Computed values

Co4 Pd1 [P3̄m1, #164], (101̄0) surface plane, film thickness 8.8 Å by r2SCAN -> workfunction 4.79 eV
Sn3Si3N8 [Imm2] by HSE06 -> average electron effective mass 0.29 m0
SrTl, (110) film, about 8 Å thick by MS1 -> density of states within about 0.2 eV of the Fermi energy 0.806 states/eV per atom
Ge4 Sn3 [R3̄m, #166], aluminum substituting for germanium (Al_Ge) (site 2 of 4), 1/24 substitution by r2SCAN -> density of states within about 0.4 eV of the Fermi energy 0.119 states/eV per atom
La2YNi [P4mm], (110) surface, 7.4 Å film by PET-OMat-S (machine-learned potential) -> surface formation energy 0.66 J m-2
Co6 Ru1 Zn1 [P4/mmm, #123] by SCAN+rVV10 -> net magnetization 1.47 μB/atom
Fe2 Mn2 Pd3 [Imm2, #44] by HSE06 (remark: doubtful: it includes the strain energy of another functional's geometry) -> formation energy from the elements 0.05 eV atom⁻¹
Nb5 S2 [I4/mmm, #139], (110) surface plane, film thickness 4.7 Å by r²SCAN+rVV10 -> workfunction 4.01 eV
L21 TaCo₂Al, manganese substituting for aluminum (Mn_Al), 1/8 substitution by HSE06 -> energy of substitution 0.99 eV
CaCuBN [P4/nmm], Cd substituting for Ca, 1 in 8 by rev-vdW-DF2 (remark: doubtful: it includes the strain energy of another functional's geometry) -> energy of substitution 3.99 eV
Co1 Fe1 Mo5 [Amm2, #38] by PBEsol -> net magnetization 0.57 μB/atom
h-YInO₃, thallium substituting for indium (Tl_In), 1/6 substitution by r2SCAN -> energy of substitution 2.66 eV